Calculated properties

RPBE-D3(0) on r2SCAN+rVV10 geometries predicts that one Cl atom on free-standing monolayer h-BN with a four-atom hole (one N and its three neighbours) whose 6 rim atoms are replaced by O (remark: barely checked against measurements; a site away from the opening is lower) has a binding energy (at its deepest site, against the free atom, positive if bound) of 0.32 eV, an energy relative to ½ Cl2 (at its deepest site) of 0.98 eV and an energy relative to an adatom on the pristine sheet (at its deepest site) of 0.30 eV.
rev-vdW-DF2 gives Al(CH3)2Cl* → Al(CH3)Cl* + CH3* on hfac-precovered (2.2 nm⁻²) Al-terminated θ-CuAl2(001) (1.83 nm² cell, hfac: hexafluoroacetylacetonate) (remark: this method missed its lab check on clean surfaces' barriers; the layer has a lower arrangement that the search missed; counts from the reactant's rearranged layer; the top may be too high, as its layer is in a higher form than the reactant's; the search may have missed a lower arrangement of the layer; it binds differently on the clean surface; the clean surface's cell may differ in width) an energy of the transition state less that on the clean surface, both relative to the gas of 0.65 eV.
binary-encounter-Bethe (BEB) theory on G0W0 levels//ωB97X-D3(BJ) gives gaseous HfF(NMe2)2 (name: bis(dimethylamido)fluorohafnium) (remark: not checked against measurements) a total electron-impact ionization cross section at 50 eV of 22.1 Å², a total electron-impact ionization cross section at 70 eV of 23.4 Å², a total electron-impact ionization cross section at 100 eV of 22.8 Å², a total electron-impact ionization cross section at 200 eV of 18.3 Å², a total electron-impact ionization cross section at 500 eV of 10.8 Å² and a total electron-impact ionization cross section at 1000 eV of 6.57 Å².
HSE06 predicts that a P-for-Si substitution neighboring a Mg-for-Si substitution in 4H-SiC (4H polytype, charge +1, spin 1, on the quasi-cubic site of Si and the quasi-cubic site of Si, about C1 symmetry, nucleus: C with 3 Si at 1.83 to 1.84 Å and 1 Mg at 2.10 Å, 3.42 Å from the atom with the most spin) has a principal ¹³C hyperfine value (smallest in size) of 3.71 MHz, a principal ¹³C hyperfine value (middle in size) of 4.87 MHz, a principal ¹³C hyperfine value (largest in size) of 33.7 MHz and a core-polarization part of the isotropic ¹³C hyperfine coupling of -11.7 MHz.